Computed values

Compound  Symmetry  Case  observed  Method  Remark  Formation energy [eV/atom]
CdHgSTe  P3m1  -  -  optB88-vdW  doubtful: it includes the strain energy of another functional's geometry  -0.28
Bi4Se3  No. 166  -  -  GGA-PBEsol  -  -0.27
Lu3CrO6  Cmc21  -  -  PBE+U  -  -3.58
InAl5N3P3  P3m1  -  -  GGA-PBE  -  -0.49
AgFeC2O6  No. 148  -  -  revPBE  not the ground state; doubtful: it includes the strain energy of another functional's geometry  -1.06
Bi7AsSe4  No. 156  -  -  WC  doubtful: it includes the strain energy of another functional's geometry  -0.17
MoC2  No. 180  -  -  MACE-MPA-0 (machine-learned potential)  -  1.24
ScCdInO4  No. 160  -  -  MACE-MPA-0+D3(BJ) (machine-learned potential)  -  -2.27
ZrCoH3  No. 63  spins ferromagnetic  -  GGA-PBE  doubtful: it includes the strain energy of another functional's geometry  -0.40
PbTiO3  No. 38  -  PbTiO3 (macedonite, P4mm): formation enthalpy -1198.7 kJ/mol (298.15 K)  MS2  doubtful: it includes the strain energy of another functional's geometry  -2.34
HfZr2TiSi8  No. 8  -  -  r²SCAN  -  -0.59
HfSi7C8  No. 6  -  -  TPSS  doubtful: it includes the strain energy of another functional's geometry  -0.25
Mo2CoNiSi2  R-3m  -  -  r²SCAN  doubtful: it includes the strain energy of another functional's geometry  0.13
CaLi2ZrS4  No. 7  -  -  SevenNet-l3i5 (machine-learned potential)  -  -1.59
GeSiO4  No. 65  -  -  TPSS  -  -2.20
Cd2AsCl  No. 160  -  -  PBE+D3(BJ)  -  -0.37
Pd2Ni2SnSi3  No. 6  -  -  GGA-PBE  -  -0.42
PbZnTe2  No. 187  -  -  PET-OMat-S+D3(BJ) (machine-learned potential)  -  -0.11
Ge2VAsS5  No. 156  -  -  rVV10  -  -0.46
Pb2SeTe  P3m1  -  -  GGA-PBEsol  -  -0.29
MgSiP2  No. 156  -  -  MACE-MPA-0 (machine-learned potential)  -  -0.26
HfW2N3  P2/m  -  -  GGA-PBE  doubtful: it relaxed to a cell whose proportions differ from the given one's by over 8%  -0.41
Pt8Ge3Si  No. 187  -  -  MACE-MPA-0 (machine-learned potential)  -  -0.32
KLaTi2O6  No. 25  -  -  GGA-PBE  -  -3.04
NbP  Fm-3m  -  -  GGA-PBE  doubtful: differences from other cells or methods may come from unequal k-meshes, smearings or other settings  -0.65
WMoP2I2  No. 187  -  -  GGA-PBE  doubtful: it includes the strain energy of another functional's geometry  0.32
NbWMo2Ge8  No. 47  -  -  GGA-PBEsol  -  -0.24
CdHg2STe2  No. 156  -  -  GGA-PBEsol  -  -0.21
Pb2ZnS2Te  No. 107  -  -  PET-OMAD-S (machine-learned potential)  -  -0.28
Mn2Ir2SnSi  No. 31  -  -  PET-OMat-S (machine-learned potential)  -  -0.24
In2Ga2PAs3  No. 160  -  -  GGA-PBE  -  -0.30
Cd2SnGeAs4  No. 39  -  -  GGA-PBEsol  -  -0.03